Simulation summary

With r2SCAN+rVV10, we obtain for the reaction Si-H* + PCl3 → Si-PCl2* + HCl on Si(110) surface with each topmost Si atom capped by one hydrogen atom (1.25 nm² cell) a newly formed P-Si bond length in the product of 2.36 angstrom.